First-principles data

## amorphous-phase InGaZnO4, O atom (bonded to 2 In and 2 Zn at 2.06 to 2.31 Å), pristine, quenched model 8
HSE06 on r2SCAN geometries results
remark: such values missed their lab check; a learned potential made the glass
quadrupole coupling C_Q of ¹⁷O: 4.00 MHz

## SiO2, recoiling O atom, α-quartz structure, bonded to 2 Si, 180-atom cell at 0 K, kicked about 3° off [000-1], 45° from pointing at a bonded neighbour, on a line that passes 1.2 Å from the Si atom 1.1 Å ahead, one trajectory after a recoil of 20.6 eV
r2SCAN molecular dynamics results
kinetic energy of the struck atom (at 2.9 fs): 17.83 eV
kinetic energy of the struck atom (at 3.67 fs): 16.52 eV
kinetic energy of the struck atom (at 6.14 fs): 14.05 eV
kinetic energy of the struck atom (at 8.76 fs): 12.93 eV
kinetic energy of the struck atom (at 12.53 fs): 9.93 eV
kinetic energy of the struck atom (at 19.43 fs): 5.73 eV

## an interstitial O2 molecule in amorphous Ga-Zn oxide (Ga:Zn = 5:1), at a site beside a void where it rests at charge 0 as a triplet O2 molecule, with O bonded to no metal, and O bonded to no metal
r2SCAN results
remark: a learned potential made the glass; not checked against measurements, and a related check on crystals missed; one site in one model
effective correlation energy U: 0.35 eV

## gaseous ZnMe(CH2Ph), name: (benzyl)(methyl)zinc
ωB97M-V without VV10//ωB97X-D3(BJ) results
remark: not checked against measurements
mean static electronic polarizability: 18.3 Å³

## the reaction SiH3SiH* → SiH3* + SiH* on Si-terminated TaSi2(10-12)
rev-vdW-DF2 results
Si-Si distance in the transition state (breaking bond): 3.70 Å
magnitude of the transition state's imaginary frequency (rigid slab): 107 cm-1
net Bader charge on the adsorbate in the transition state: -0.28 e
zero-point correction to the forward barrier: 0.03 eV

## amorphous In-Ga-Zn oxide (In:Ga:Zn = 1:3:6), Zn atom (bonded to 4 O; to 5 O without the defect; 2.39 Å from the defect) at an O vacancy (charge +2; the missing O was bonded to 1 Ga and 3 Zn; nearest metals Zn at 2.1 Å, Zn at 2.4 Å, Ga at 2.5 Å, Ga at 2.9 Å and Zn at 3.2 Å)
LAK on r2SCAN geometries results
remark: such values missed their lab check; a learned potential made the glass; the structure isn't a minimum in HSE06; includes a lasting rearrangement of the glass
quadrupole coupling C_Q of ⁶⁷Zn: 10.2 MHz

## wurtzite Al0.75Sc0.25N with La on 16.7% of the cation sites, (0001) film at +2% biaxial strain, one quasi-random Al28Sc12La8N48 cell
r2SCAN results
remark: not checked against measurements
longitudinal sound speed along c at open circuit: 7.42 km/s

## Mo/Si-terminated tetragonal MoSi2(110) with one Mo atom at 4.6 Å depth replaced by As
r2SCAN+rVV10 on rescaled rev-vdW-DF2 geometries results
remark: the same calculation in rev-vdW-DF2 missed its lab check on pure metals
substitution energy (As taken from gaseous AsH3 minus 3/2 H2, Mo returned to solid Mo): 5.08 eV

## interstitial H at the coincidence interface of CoAl(110) with Si-terminated 3C-SiC(111), one solute atom per 0.90 nm², matched at 8:11 surface cells, rotated by 12.4°, SiC strained by 3.1% and -3.3%
PBEsol results
remark: the same calculation in r2SCAN missed its lab check; an idealized interface, with no sites tried inside the SiC; the host has moments that may be an artifact; the interface was relaxed in a higher electronic state
Rice-Wang change in the work of separation per solute atom (negative if embrittling) (solute on the CoAl fracture surface): -0.71 eV

## Si32P4O74 supercell representing PSG with Si/P = 8, reaction P-O + H2O → P-OH + H-O of one molecule with one P-O bond, single representative site, bond length 1.54 Å, bond angle 157° at the leaving O, nearest neighbors 4 O for the attacked P and 1 P and 1 Si for the leaving O
r2SCAN+rVV10 results
remark: the glass is a bond-switching model
zero-point correction to the reaction energy (from the free gas and the empty glass): 0.12 eV

## amorphous-phase In2O3, O atom (bonded to 4 In; 2.83 Å from the defect) at an O vacancy holding one H (charge +1; as H on metal; the missing O was bonded to 3 In; nearest metals In at 2.1 Å, In at 2.3 Å, In at 3.1 Å, In at 3.7 Å and In at 3.9 Å)
HSE06 on r2SCAN geometries results
remark: such values missed their lab check; a learned potential made the glass; includes a lasting rearrangement of the glass
quadrupole coupling C_Q of ¹⁷O: -2.17 MHz

## wurtzite AlN alloyed with Mg and Si at 16.7% and 16.7% of the cation sites, respectively, (0001) film, εxx = εyy = -1%, single SQS cell (Al32Mg8Si8N48)
r2SCAN+rVV10 results
remark: this method missed its lab check
electromechanical coupling kt²: 5.0 %

## the transition state of the gas-phase oxidative addition Pt(CH3)2(CO) + HCl → PtH(CH3)2Cl(CO), singlet path
ωB97X-D3(BJ) results
Cl-H distance (breaking bond): 1.79 Å
Cl-H Mayer bond order (breaking bond): 0.31
Pt-Cl distance (forming bond): 2.43 Å
Pt-Cl Mayer bond order (forming bond): 0.56
Pt-H distance (forming bond): 1.57 Å
Pt-H Mayer bond order (forming bond): 0.71

## amorphous In-Ga-Zn-O (In:Ga:Zn = 1:2:1), O atom (bonded to 2 In and 1 Zn; to 1 In, 1 Ga and 1 Zn without the defect; 2.91 Å from the defect) at an O vacancy holding one H (charge -1; as H on metal; the missing O was bonded to 1 In, 2 Ga and 1 Zn; nearest metals Zn at 1.8 Å, In at 2.2 Å, Ga at 2.4 Å, Ga at 3.1 Å and Zn at 3.4 Å)
r2SCAN results
remark: not checked against measurements; a learned potential made the glass; it may ionize in a larger cell; metals trap two of the electrons, and in HSE06 such forms are almost never as stable as charge +1; without the cell's charged background, about 0.2 eV higher per unit of positive charge; with the core hole its sign may differ
initial-state O 1s binding-energy shift (relative to its element's mean in the defect-free film): -0.85 eV
initial-state O 1s binding-energy shift (relative to the same atom without the defect): -0.29 eV

## gas-phase reaction Ru(chd)(CO)2 + Si(OH)3(Si(OH)3) → Ru(Si(OH)3)2(chd)(CO)2, second reactant: a molecular model of an oxygen vacancy, which is an Si-Si bond; surface modeled: silica; chd: 1,3-cyclohexadiene
r2SCAN-D4//ωB97X-D3(BJ) results
remark: not checked against measurements
activation enthalpy at 298 K (from separated reactants, singlet path): -23.7 kJ/mol

## layered hexagonal phase of AlN containing magnesium at 8.33% and titanium at 8.33% of the cation sites, constrained to stay flat, zero pressure, one Al40Mg4Ti4N48 SQS
r2SCAN+rVV10 results
remark: not checked against measurements
energy relative to the wurtzite phase: 131.6 meV per formula unit

## gaseous MoO, name: molybdenum monoxide
binary-encounter-Bethe (BEB) theory on Hartree-Fock orbitals with an ωB97M-V threshold results
remark: not checked against measurements; Hartree-Fock's electronic state may differ from DFT's
total electron-impact ionization cross section at 50 eV: 6.32 Å²
total electron-impact ionization cross section at 70 eV: 6.58 Å²
total electron-impact ionization cross section at 100 eV: 6.42 Å²
total electron-impact ionization cross section at 200 eV: 5.21 Å²
total electron-impact ionization cross section at 500 eV: 3.15 Å²
total electron-impact ionization cross section at 1000 eV: 1.93 Å²

## clean Si(001)-(2×1) surface with rebonded SB step edges, reaction C2H4(g) → C2H4* (addition to dangling bonds; one C atom bonds to each site) at two neighbouring rebonded atoms at a step's foot (bare Si and bare Si), cell cross-section 4.73 nm² parallel to the surface
rev-vdW-DF2//r2SCAN+rVV10 results
remark: not checked against measurements; the steps were kept buckled, though a level form with spins is lower in some methods
adsorption energy before reaction (negative if bound): -0.71 eV

## gas-phase dissociative ionization e⁻ + SiCp → Si⁺ + Cp + 2 e⁻
ωB97M-V//ωB97X-D3(BJ) results
remark: not checked against measurements
thermochemical threshold energy at 0 K: 10.97 eV

## initially clean NiSi(010) (Pnma setting, b the shortest axis) after adsorption of 21.3 H/nm², removal of one surface atom as SiH4(g), simulation cell with a 1.13 nm² cross-section parallel to the surface
r2SCAN+rVV10 results
remark: not checked against measurements; a rebuilt layer, which a real surface needn't reach; an upper bound; the starting surface has a lower form
removal energy (at the easiest site found, with any ligands taken from the surface): 1.40 eV

## gaseous RuH2, name: ruthenium dihydride
ωB97M-V//ωB97X-D3(BJ) results
change in the cation's energy on relaxing from the neutral's geometry (the cation is rearranged): -1.09 eV

## metal-insulator-metal stack (amorphous HfO2, Ti3AlC(001) electrodes), O atom (bonded to 1 Al at 1.85 Å and 2 Hf at 2.03 to 2.73 Å; 2.0 Å into the amorphous HfO2 from the electrode's outer plane) in a stack
LAK ΔSCF on r2SCAN geometries results
remark: atoms' shifts narrowly missed their lab check; one small model of the interface; the stack's own moments are left out; the shift's zero is unsure by a few tenths of an eV
core-level O 1s binding-energy shift (relative to the mean line 3 to 5.5 Å from the metal in the amorphous HfO2): -1.23 eV

## perovskite-structured SrTiO3, (001) film at +3% biaxial strain, space group Ima2, pseudocubic axes a ≤ b
r2SCAN+rVV10 results
remark: not checked against measurements
lattice constant a: 4.014 Å
lattice constant b: 4.014 Å
lattice constant c: 3.816 Å
volume per formula unit: 61.50 Å³
mean bond angle at the anions that join octahedra: 167.8 degrees

## gas-phase reaction TiBr(NMe2)3 → Ti(NMe2)3 + Br
PBE0-D3(BJ) results
bond dissociation enthalpy at 298 K: 409.2 kJ/mol
reaction entropy at 298 K and 1 bar: 142 J/(mol K)

## bare W(110) surface, reaction Ru(tmm)(CO)3 → Ru(tmm)(CO)2* + CO* (Ru(tmm)(CO)3 = tricarbonyl(trimethylenemethane)ruthenium), cell footprint 1.13 nm²
RPBE//r2SCAN+rVV10 results
remark: not checked against measurements
reaction energy (from the separated reactants to the adsorbed products, with the surface annealed): -2.98 eV

## AlN, interstitial Ga (Ga_{i}), in the most stable geometry along its diffusion pathway
r2SCAN results
remark: a rival form or path lies close; not checked against measurements
lowest principal value of the elastic dipole (positive if it expands the crystal) (charge +1, Fermi level at the valence band top): 9.1 eV
middle principal value of the elastic dipole (positive if it expands the crystal) (charge +1, Fermi level at the valence band top): 17.6 eV
highest principal value of the elastic dipole (positive if it expands the crystal) (charge +1, Fermi level at the valence band top): 39.5 eV

## the gas-phase insertion ZrCl4 + SiH2 → Zr(SiH2Cl)Cl3
ωB97M-V//ωB97X-D3(BJ) results
remark: this method missed its lab check on transition metals' reaction enthalpies; the bond is only partly broken in the product
reaction enthalpy at 298 K: -126.0 kJ/mol
Gibbs energy of reaction at 100 °C and 1 bar: -72.9 kJ/mol
Gibbs energy of reaction at 200 °C and 1 bar: -58.2 kJ/mol
Gibbs energy of reaction at 300 °C and 1 bar: -43.7 kJ/mol
Gibbs energy of reaction at 400 °C and 1 bar: -29.3 kJ/mol

## Ag–Ag pair (neutral atoms, isolated), lowest-lying state found, measured from the free-atom dissociation limit
scalar-relativistic LDA results
remark: not checked against measurements
interaction energy (1.4 Å apart): 41.56 eV
interaction energy (1.5 Å apart): 26.01 eV
interaction energy (1.6 Å apart): 15.72 eV
interaction energy (1.8 Å apart): 4.581 eV
interaction energy (2 Å apart): -0.022 eV
interaction energy (2.2 Å apart): -1.765 eV

## wurtzite GaN with Be on 12.5% of the cation sites and compensating vacancies on 4.17% of the N sites, stress-free, one quasi-random Ga42Be6N46 cell
LDA results
remark: not checked against measurements
static permittivity perpendicular to c (at fixed strain): 9.51
static permittivity along c (at fixed strain): 10.40

## GaAs, H–C defect pair (H_{i}–C_{As}), charge 0, atom: C with 1 H at 1.11 Å and 3 Ga at 2.03 to 2.04 Å, part of the defect
PBEsol ΔSCF on r2SCAN geometries results
remark: such values missed their lab check; one k-point can split like atoms by about 0.3 eV
core-level C 1s binding-energy shift (relative to C on As's site at charge -1): 0.23 eV

## isolated neutral Si–Pb diatomic system, lowest-energy state found, separate α and β spatial orbitals
scalar-relativistic r2SCAN results
expectation value of S² (0.6 Å apart): 2.01
expectation value of S² (0.7 Å apart): 0.00
expectation value of S² (0.8 Å apart): 0.00
expectation value of S² (0.9 Å apart): 0.00
expectation value of S² (1 Å apart): 0.00
expectation value of S² (1.1 Å apart): 0.00

## Er-doped tetragonal (P42/nmc) HfO2 with Er on 6.25% of cation sites and compensating vacancies on 1.56% of O sites, -2% biaxial strain relative to the polar phase's (111) plane, lowest-energy orientation for this phase, one Hf30Er2O63 SQS cell
PBEsol results
remark: not checked against measurements; the tetragonal cell is distorted, and is tetragonal only on average
shortest edge of the pseudocubic cell: 5.068 Å
middle edge of the pseudocubic cell: 5.086 Å
longest edge of the pseudocubic cell: 5.204 Å